Simulation summary

wurtzite GaN, substitutional fluorine on the nitrogen site adjacent to substitutional beryllium on the gallium site, net charge -1, C1 with pseudo-Cs symmetry | r²SCAN | F–Be bond length at the defect 1.632 angstrom | net integrated spin magnetization 0 μB